{"formula": "ZrAl2MgO6", "sg": "P-3m1", "xc": "PBEsol", "C33 [GPa]": 279.8, "C44 [GPa]": 97.12, "isotropic Poisson ratio (VRH)": 0.308, "longitudinal acoustic velocity (polycrystalline average) [km/s]": 8.307, "transverse acoustic velocity v_T in polycrystalline form [km/s]": 4.375, "elastic Debye temperature θ_D [K]": 663.9}
{"formula": "AlPtMg2", "sg": "P6_3/mmc", "xc": "PBEsol", "C33 [GPa]": 139.0, "C44 [GPa]": 53.82, "isotropic Poisson ratio (VRH)": 0.262, "longitudinal acoustic velocity (polycrystalline average) [km/s]": 5.132, "transverse acoustic velocity v_T in polycrystalline form [km/s]": 2.917, "elastic Debye temperature θ_D [K]": 371.2}
{"formula": "NiNbSrAs2", "sg": "I-4m2", "xc": "PBEsol", "C33 [GPa]": 90.71, "C44 [GPa]": 23.99, "isotropic Poisson ratio (VRH)": 0.343, "longitudinal acoustic velocity (polycrystalline average) [km/s]": 4.184, "transverse acoustic velocity v_T in polycrystalline form [km/s]": 2.045, "elastic Debye temperature θ_D [K]": 251.5}
{"formula": "Sc2In2GaN5", "sg": "R-3m", "xc": "PBEsol", "C33 [GPa]": 379.8, "C44 [GPa]": 86.28, "isotropic Poisson ratio (VRH)": 0.286, "longitudinal acoustic velocity (polycrystalline average) [km/s]": 7.046, "transverse acoustic velocity v_T in polycrystalline form [km/s]": 3.859, "elastic Debye temperature θ_D [K]": 570.0}
{"formula": "Sc3Mg5", "sg": "I4/mmm", "xc": "PBEsol", "C33 [GPa]": 59.85, "C44 [GPa]": 52.10, "isotropic Poisson ratio (VRH)": 0.262, "longitudinal acoustic velocity (polycrystalline average) [km/s]": 5.960, "transverse acoustic velocity v_T in polycrystalline form [km/s]": 3.386, "elastic Debye temperature θ_D [K]": 397.6}
{"formula": "Co2CeMgP2", "sg": "P-3m1", "xc": "PBEsol", "C33 [GPa]": 234.0, "C44 [GPa]": 91.24, "isotropic Poisson ratio (VRH)": 0.259, "longitudinal acoustic velocity (polycrystalline average) [km/s]": 6.139, "transverse acoustic velocity v_T in polycrystalline form [km/s]": 3.501, "elastic Debye temperature θ_D [K]": 474.9}
{"formula": "AgPdTi2", "sg": "P4/mmm", "xc": "PBEsol", "C33 [GPa]": 209.0, "C44 [GPa]": 81.42, "isotropic Poisson ratio (VRH)": 0.338, "longitudinal acoustic velocity (polycrystalline average) [km/s]": 5.157, "transverse acoustic velocity v_T in polycrystalline form [km/s]": 2.552, "elastic Debye temperature θ_D [K]": 341.2}
{"formula": "ordered LiCd0.5Zn0.5Sb", "sg": "R3m", "xc": "LDA", "C33 [GPa]": 95.40, "C44 [GPa]": 23.45, "isotropic Poisson ratio (VRH)": 0.271, "longitudinal acoustic velocity (polycrystalline average) [km/s]": 3.954, "transverse acoustic velocity v_T in polycrystalline form [km/s]": 2.218, "elastic Debye temperature θ_D [K]": 262.3}
{"formula": "BaAs", "sg": "P-6m2", "xc": "PBEsol", "C33 [GPa]": 52.88, "C44 [GPa]": 17.03, "isotropic Poisson ratio (VRH)": 0.299, "longitudinal acoustic velocity (polycrystalline average) [km/s]": 3.381, "transverse acoustic velocity v_T in polycrystalline form [km/s]": 1.811, "elastic Debye temperature θ_D [K]": 184.4}
{"formula": "ZnAu2Pd2", "sg": "I4/mmm", "xc": "PBEsol", "C33 [GPa]": 204.7, "C44 [GPa]": 74.16, "isotropic Poisson ratio (VRH)": 0.379, "longitudinal acoustic velocity (polycrystalline average) [km/s]": 4.032, "transverse acoustic velocity v_T in polycrystalline form [km/s]": 1.778, "elastic Debye temperature θ_D [K]": 241.4}
{"formula": "Bi2Sr2Ba2O", "sg": "I4/mmm", "xc": "PBEsol+D3", "C33 [GPa]": 63.13, "C44 [GPa]": 17.12, "highest Γ-point phonon frequency of the simulation cell [cm⁻¹]": 249.7, "isotropic Poisson ratio (VRH)": 0.268, "longitudinal acoustic velocity (polycrystalline average) [km/s]": 3.295, "transverse acoustic velocity v_T in polycrystalline form [km/s]": 1.855}
{"formula": "Sn2TiS3Se3", "sg": "P3m1", "xc": "rVV10", "C33 [GPa]": 35.87, "C44 [GPa]": 8.35, "isotropic Poisson ratio (VRH)": 0.281}
{"formula": "Pt4Os", "sg": "I4/m", "xc": "HSE06", "C33 [GPa]": 456.1, "C44 [GPa]": 171.1, "isotropic Poisson ratio (VRH)": 0.307, "longitudinal acoustic velocity (polycrystalline average) [km/s]": 4.796, "transverse acoustic velocity v_T in polycrystalline form [km/s]": 2.533, "elastic Debye temperature θ_D [K]": 343.5}
{"formula": "LaRb3Cl6", "sg": "R-3", "xc": "WC", "C33 [GPa]": 15.75, "C44 [GPa]": 4.51, "isotropic Poisson ratio (VRH)": 0.361, "longitudinal acoustic velocity (polycrystalline average) [km/s]": 2.790, "transverse acoustic velocity v_T in polycrystalline form [km/s]": 1.299, "elastic Debye temperature θ_D [K]": 130.7}
{"formula": "Rb2AsCl5", "sg": "I4mm", "xc": "LDA", "C33 [GPa]": 28.11, "C44 [GPa]": 13.27, "isotropic Poisson ratio (VRH)": 0.265, "longitudinal acoustic velocity (polycrystalline average) [km/s]": 3.177, "transverse acoustic velocity v_T in polycrystalline form [km/s]": 1.796, "elastic Debye temperature θ_D [K]": 195.8}
{"formula": "Sn2Se3", "sg": "R-3m", "xc": "LDA", "C33 [GPa]": 51.85, "C44 [GPa]": 10.10, "isotropic Poisson ratio (VRH)": 0.352}
{"formula": "TiYSb", "sg": "P4/nmm", "xc": "PBEsol", "C33 [GPa]": 167.3, "C44 [GPa]": 51.01, "intraband plasma frequency ω_p (isotropic average) [eV]": 2.939, "ab-plane unscreened plasma frequency [eV]": 3.376, "c-axis Drude plasma frequency [eV]": 1.767, "directionally averaged resistivity–mean free path product [10⁻¹⁶ Ω m²]": 16.13}
{"formula": "AgNaF6", "sg": "R-3", "xc": "LDA", "C33 [GPa]": 50.71, "C44 [GPa]": 16.24, "isotropic Poisson ratio (VRH)": 0.364, "longitudinal acoustic velocity (polycrystalline average) [km/s]": 3.583, "transverse acoustic velocity v_T in polycrystalline form [km/s]": 1.657, "elastic Debye temperature θ_D [K]": 240.7}
{"formula": "Al3Ru2Cd", "sg": "P4/mmm", "xc": "HSE06", "C33 [GPa]": 118.6, "C44 [GPa]": 77.35, "isotropic Poisson ratio (VRH)": 0.235, "longitudinal acoustic velocity (polycrystalline average) [km/s]": 5.558, "transverse acoustic velocity v_T in polycrystalline form [km/s]": 3.271, "elastic Debye temperature θ_D [K]": 437.8}
{"formula": "SnLu4C2Sb", "sg": "P-6m2", "xc": "HSE06", "C33 [GPa]": 196.5, "C44 [GPa]": 61.83, "isotropic Poisson ratio (VRH)": 0.226, "longitudinal acoustic velocity (polycrystalline average) [km/s]": 4.270, "transverse acoustic velocity v_T in polycrystalline form [km/s]": 2.540, "elastic Debye temperature θ_D [K]": 305.4}
{"formula": "InHf2N", "sg": "P6_3/mmc", "xc": "PBEsol", "C33 [GPa]": 255.7, "C44 [GPa]": 103.0, "isotropic Poisson ratio (VRH)": 0.245, "longitudinal acoustic velocity (polycrystalline average) [km/s]": 4.827, "transverse acoustic velocity v_T in polycrystalline form [km/s]": 2.805, "elastic Debye temperature θ_D [K]": 364.7}
{"formula": "SnZn2S4", "sg": "I-42m", "xc": "PBEsol", "C33 [GPa]": 65.36, "C44 [GPa]": 34.10, "highest Γ-point phonon frequency of the simulation cell [cm⁻¹]": 342.1, "isotropic Poisson ratio (VRH)": 0.249, "longitudinal acoustic velocity (polycrystalline average) [km/s]": 4.164, "transverse acoustic velocity v_T in polycrystalline form [km/s]": 2.408}
{"formula": "Sn2CuAuPd", "sg": "P3m1", "xc": "PBEsol", "C33 [GPa]": 190.3, "C44 [GPa]": 19.37, "intraband plasma frequency ω_p (isotropic average) [eV]": 5.947, "ab-plane unscreened plasma frequency [eV]": 6.497, "c-axis Drude plasma frequency [eV]": 4.655, "directionally averaged resistivity–mean free path product [10⁻¹⁶ Ω m²]": 13.11}
{"formula": "Sc2O2Te", "sg": "P-3m1", "xc": "r2SCAN", "C33 [GPa]": 220.8, "C44 [GPa]": 78.29, "isotropic Poisson ratio (VRH)": 0.264, "longitudinal acoustic velocity (polycrystalline average) [km/s]": 6.318, "transverse acoustic velocity v_T in polycrystalline form [km/s]": 3.579, "elastic Debye temperature θ_D [K]": 470.3}